Calculated properties

## Zr6RuSn2 (space group P-62m)
r2SCAN results
density: 7.47 g/cm³
energy above competing phases: 29 meV/atom
cohesive energy: 5.72 eV/atom
states at Fermi level: 1.13 per eV per atom

## Ni7Ga9 (space group P-31m)
PBE results
volume: 13.5 Å³ per atom

## Sc4NiSi5 (space group Pmmn)
PBE results
formation energy: -0.80 eV per atom

## KNi2F6 (space group I-4m2)
HSE06 results
density: 3.78 g/cm³
energy above competing phases: 72 meV/atom

## TiCo6Ge6 (space group P6/mmm)
r2SCAN results
density: 8.50 g/cm³
energy above competing phases: 76 meV/atom
cohesive energy: 4.48 eV/atom
states at Fermi level: 0.43 per eV per atom

## CsMoO2F3 (space group Imm2)
r2SCAN+rVV10 results
formation energy: -2.60 eV per atom

## Y2Mn3Cu (space group R-3m)
r2SCAN+rVV10 results
formation energy: -0.09 eV per atom

## simple cubic P
PBE results
formation energy: 0.09 eV per atom
expt.: P (phase not stated): formation enthalpy -4.2 kcal/mol (relative to solid P4)

## Mn2OF2 (space group Pna2_1)
r2SCAN+U results
net magnetic moment: 0.00 μB per atom

## Li2Y3CuGe3 (space group Amm2)
PBEsol results
remark: metallic, and in good metals electrons carry most of the heat
Debye mean of the sound speeds: 3.48 km/s
highest sound speed in any direction: 5.63 km/s
lowest sound speed in any direction: 2.75 km/s
acoustic impedance of a polycrystal: 28.2 MRayl
least lattice thermal conductivity at 300 K by Cahill's model: 0.82 W/(m K)

## TlCuSe (space group P4/nmm)
vdW-DF3-opt2 results
density: 8.49 g/cm³
energy above competing phases: 24 meV/atom

## As2SeS2 (space group C2)
r2SCAN+rVV10 results
theoretical band gap: 1.35 eV
expt.: As2SeS2 (amorphous): optical gap 1.79 eV (298 K, photon energy where absorption coefficient is about 8 cm-1, optical transmission)

## BaCu2O3 (space group Cmmm)
r2SCAN results
formation energy: -1.49 eV per atom

## MnAs2 (space group P2_1/c)
r2SCAN results
net magnetic moment: 1.01 μB per atom

## NbMn3B4 (space group Pm)
r2SCAN results
formation energy: -0.47 eV per atom

## gamma-Co2SiO4
r2SCAN+U+rVV10 results
net magnetic moment: 0.86 μB per atom

## Na7NbSiSe8 (space group P2_1)
r2SCAN results
theoretical least direct gap: 1.94 eV

## TiNb2Ga (space group P4_2/mmc)
PBE results
shear modulus: 50 GPa
Young's modulus: 134 GPa

## Co4H (space group I4/mmm)
r2SCAN results
formation energy: 0.08 eV per atom

## Ba3Ti2O6(O2) (space group P1)
r2SCAN results
formation energy: -3.06 eV per atom

## BaPd2P2 (space group P4/mmm)
r2SCAN results
formation energy: -0.90 eV per atom

## Na2Zn4O5 (space group C2/m)
PET-MAD, harmonic (on a structure that the potential relaxed and DFT didn't) results
lowest optical phonon at Γ (negative if imaginary) by a learned potential: 79 cm⁻¹
highest phonon at Γ without the LO shift by a learned potential: 676 cm⁻¹
lowest phonon among the waves that double the cell (negative if imaginary) by a learned potential: 48 cm⁻¹
most imaginary phonon (negative, or 0 if there is none) by a learned potential: 0 cm⁻¹
top of the phonon spectrum by a learned potential: 689 cm⁻¹
mean phonon frequency by a learned potential: 289 cm⁻¹

## beta-LiFePO4
r2SCAN+U results
largest altermagnetic splitting: 0.01 eV
mean altermagnetic splitting: 0.003 eV
lead of the best altermagnetic order over the best other: 0.5 meV per magnetic atom

## TaOF3 (space group Immm)
r2SCAN+rVV10 results
volume: 12.6 Å³ per atom

## FrVOF3 (space group P4bm)
r2SCAN+rVV10 results
net magnetic moment: 0.00 μB per atom

## Ba2GdMoO6 (space group I4/m)
r2SCAN results
density: 6.86 g/cm³
energy above competing phases: -26 meV/atom
cohesive energy: 6.10 eV/atom
states at Fermi level: 0.33 per eV per atom

## NaCuF3 (space group Pnma)
r2SCAN results
volume: 11.6 Å³ per atom

## ScZnGa2 (space group P4/mmm)
r2SCAN results
formation energy: -0.50 eV per atom

## USbSe (space group P4/nmm)
r2SCAN+rVV10 results
density: 9.38 g/cm³
energy above competing phases: -106 meV/atom
cohesive energy: 5.02 eV/atom
states at Fermi level: 0.58 per eV per atom

## LiTlBF5 (space group P-1)
a learned potential, on a structure that the potential relaxed and DFT didn't results
volume by a learned potential, on a structure that it relaxed and DFT didn't: 15.54 Å³ per atom
formation energy by a learned potential, on a structure that it relaxed and DFT didn't: -2.834 eV per atom
energy above rivals by a learned potential, on a structure that it relaxed and DFT didn't: 70 meV per atom

## BaSrTe2 (space group P6_3/mmc)
PBE results
net magnetic moment: 0.00 μB per atom

## MgZrF6 (space group R-3)
r2SCAN results
volume: 15.2 Å³ per atom